* SrNiAuAg (space group R3m): HSE12 D(E) averaged from about 0.2 eV below to about 0.2 eV above EF 0.327 states/eV per atom, average Fermi velocity 8.022 10⁵ m/s
* Ni2PdGe (space group P4/mmm): DFT (PBEsol) D(E) averaged from about 0.2 eV below to about 0.2 eV above EF 0.523 states/eV per atom, average Fermi velocity 1.679 10⁵ m/s, Hill shear modulus 83.31 GPa, Young's modulus (Voigt–Reuss–Hill average) 220.3 GPa, elastic modulus C11 291.1 GPa, elastic modulus C12 163.4 GPa